H₆O₂ICl (space group R3m), -3% (0001) biaxial strain by optB88-vdW (remark: doubtful: it relaxed to a cell whose proportions differ from the given one's by over 8%) => calculated E_gap 4.79 eV
1T-hafnium disulfide (space group P3̄m1) by GW (G0W0@r2SCAN) => calculated E_gap 2.18 eV [measured: band gap = 1.9 eV]